DFT results

PET-OMAD-S+D3(BJ) (machine-learned potential) run on rhombohedral ordered Cd0.5Zn0.5S0.75Te0.25 (R3m) finished: lowest zone-center optical phonon frequency (negative if imaginary) = 25.80 cm-1, Tr(κL)/3 at room temperature = 1.774 W/(m·K), 300 K lattice thermal conductivity (LTC) transverse to the c axis = 2.281 W/(m·K), lattice thermal conductivity in the c direction at room temperature = 0.761 W/(m·K), κl,avg (300 K, no isotope scattering) = 1.805 W/(m·K)